Simulation summary

Zn2MnSi (Fm-3m) (at 12 GPa) was studied in PBE, where its mean atomic volume equals 13.1 Å^3/atom.
Within PET-MAD-S 1.6 (machine-learned potential), HfTiO₄ (I-4m2) ((001) plane strained biaxially by +0.75%) (remark: without LO-TO splitting) is found to have a highest-frequency Γ mode without LO–TO splitting of 658 cm-1.
CsBSe₃ (P2₁/c) was studied in HSE06@PBE, where its calculated band-gap energy equals 2.58 eV.
SrAl2TiO6 (I-42m) was studied in SevenNet-l3i5 (machine-learned potential), where its mean atomic volume equals 10.2 Å^3/atom.
Sc₂AlN₃ (Immm) ((001) plane strained biaxially by -3%) was studied in CHGNet 0.3.0+D3(BJ) (machine-learned potential) (remark: without LO-TO splitting), where its highest-frequency Γ mode without LO–TO splitting equals 595 cm-1.
sulvanite-type Cu₃TaSe₄ (P-43m) (uniaxial strain ∥ [111]: -1.5%, transverse dimensions constant) was studied in PBE, where its calculated E_g^dir equals 1.990 eV.
LaBi₂AlO₆ (R3) was studied in PW91, where its ΔE_f equals -2.13 eV per atom.
CrZn₃As₂Cl₂ (Cmm2) was studied in MACE-MPA-0 (machine-learned potential), where its lowest zone-center optical phonon frequency (negative if imaginary) equals 37.20 cm-1.